Computed values

cubic gold(I) sulfide [Pn-3m] / G0W0 with spin-orbit coupling / computed band gap 2.88 eV
orthorhombic Nb3 O8 V1 [Cmmm] / r²SCAN+U / computed band gap 0.18 eV
triclinic Ag4 Hg3 Se9 Sn2 [P1] / HSE06 / computed band gap 1.00 eV
defect chalcopyrite zinc gallium selenide / DD-RSH-CAM with spin-orbit coupling / computed band gap 2.88 eV; vs measured: band gap 2.2 eV (defect chalcopyrite, 298 K, approximate)
monoclinic Ca8 Mn8 O32 Si7 Ti1 [Cm] / HSE06 / computed band gap 4.16 eV
monoclinic Ga2 Se5 [C2/m] / DD-r²SCANH with spin-orbit coupling / computed band gap 1.96 eV
orthorhombic C16 W15 Zr1 [Fmm2] / r²SCAN / computed band gap 0.00 eV
tetragonal Mg1 P2 Pb1 [I-42d] / G0W0 with spin-orbit coupling / computed band gap 1.19 eV
trigonal B3 C16 N16 Ni1 Zn2 [P3m1] / HSE06 / computed band gap 2.91 eV
NaZnAs [P4/nmm] / HSE06 / computed band gap 1.30 eV
monoclinic Ge1 Pb1 S3 [P2_1/c] / DD-RSH-CAM with spin-orbit coupling / computed band gap 2.90 eV; vs measured: band gap 2.57 eV (monoclinic)
tetragonal Bi2 Br1 O4 Y1 [P4/mmm] / HSE06 / computed band gap 2.23 eV
Pd6ZnBi [P4/mmm] / r²SCAN / computed band gap 0.00 eV
Ca5In2As6 [Pbam] / HSE06 / computed band gap 0.93 eV
triclinic potassium dimolybdate [P-1] / HSE06 / computed band gap 4.78 eV
monoclinic As1 Au1 K2 S4 [P2_1/m] / HSE06 / computed band gap 1.78 eV
triclinic Na1 Te10 Zr5 [P-1] / r²SCAN+rVV10 / computed band gap 0.00 eV
triclinic Ga8 P8 Se31 Te1 [P1] / HSE06 / computed band gap 2.03 eV
monoclinic Cu2 Ge1 O3 [Cc] / HSE06 / computed band gap 1.55 eV
rhombohedral Co3 Si1 Y2 [R-3m] / r²SCAN / computed band gap 0.00 eV
tetragonal Bi1 Cu2 La3 O8 [P4mm] / r²SCAN / computed band gap 0.00 eV
tetragonal Al2 Ni1 Pt1 [P4/mmm] / r²SCAN / computed band gap 0.00 eV
triclinic Ag16 Cu8 Ir1 P7 Se32 [P1] / r²SCAN / computed band gap 0.59 eV
orthorhombic Ge1 O48 Si23 [Cmmm], non-spin-polarized / r²SCAN / computed band gap 5.92 eV
tetragonal Ag2 Ge1 Hg1 Se4 [I-4] / HSE06 / computed band gap 0.81 eV
Sc3As2Te [I4/mmm] / r²SCAN / computed band gap 0.00 eV
tetragonal O6 Sn1 V2 [P4_2/mnm] / HSE06 / computed band gap 2.40 eV
triclinic C16 O48 Pb1 Ti7 [P-1] / r²SCANh / computed band gap 3.11 eV
CaCd15O16 [Im-3m] / HSE06 / computed band gap 1.08 eV
orthorhombic ordered SiTe0.25Se0.75 [Pmn2_1] / HSE06 / computed band gap 0.35 eV
Cs8Hg7RhH8F48 [Cm] / HSE06 / computed band gap 0.00 eV
triclinic Au1 Cu3 In4 Te8 [P1] / HSE06 / computed band gap 0.80 eV